Calculated properties

Compound  Case  Functional  Remark  Result
glassy InGaZnO<sub>4</sub>  H atom (neighbours Zn at 1.54 Å (which has 3 O), Ga at 1.95 Å (5 O); nearest O at 2.40 and 2.52 Å) at an O vacancy holding one H (charge -1; as H on metal; the missing O was bonded to 2 Ga and 2 Zn; nearest metals Zn at 2.0 Å, Ga at 2.0 Å, Zn at 2.0 Å, Ga at 2.4 Å and Zn at 3.3 Å)  LAK on r²SCAN geometries  such values missed their lab check, which had only other elements; a learned potential made the glass; metals trap two of the electrons, and in HSE06 such forms are almost never as stable as charge +1  C_Q (e²qQ/h) of ²H 0.099 MHz; η<sub>Q</sub> 0.02
pristine Ru(0001)  intact adsorbed MeSH, coverage 0.99 × 10¹⁴ cm⁻²  r²SCAN on r²SCAN+rVV10 geometries  at best metastable, as a reacted form is lower  surface work function in the presence of the adsorbate 4.02 eV
rhombohedral germanium telluride  rhenium-for-germanium substitution, μ<sub>i</sub> = μ<sub>i</sub>(pure element) for every species  HSE  a hybrid suits this metal reservoir poorly; not checked against measurements  formation energy for E<sub>F</sub> in the middle of the band gap 2.44 eV; favored charge state for the Fermi level at the gap center 0.00 e; E<sub>f</sub>(q = +2, E<sub>F</sub> = E<sub>VBM</sub>) 1.92 eV; E<sub>f</sub>(q = +1, E<sub>F</sub> = E<sub>VBM</sub>) 2.10 eV; E<sub>f</sub>(q = 0, E<sub>F</sub> = E<sub>VBM</sub>) 2.44 eV; E<sub>f</sub>(q = -1, E<sub>F</sub> = E<sub>VBM</sub>) 3.01 eV
glassy Ga<sub>2</sub>O<sub>3</sub>  Ga atom (neighbours O at 1.85, 1.88, 1.91, 1.95 and 2.03 Å; nearest metal Ga at 2.85 Å; 5.25 Å from the defect) at an O vacancy holding one H (charge 0; as H on metal; the missing O was bonded to 3 Ga; nearest metals Ga at 1.8 Å, Ga at 2.2 Å, Ga at 2.2 Å, Ga at 3.0 Å and Ga at 3.2 Å)  LAK on r²SCAN geometries  not checked against measurements; a learned potential made the glass; the isotropic part lacks core polarization; this form is never the stable one in HSE06  ⁶⁹Ga isotropic hyperfine coupling constant 54.5 MHz; smallest-magnitude principal component of the ⁶⁹Ga HFC tensor 52.5 MHz; ⁶⁹Ga hyperfine principal value (intermediate in magnitude) 52.6 MHz; largest-magnitude principal component of the gallium-69 hyperfine interaction 58.4 MHz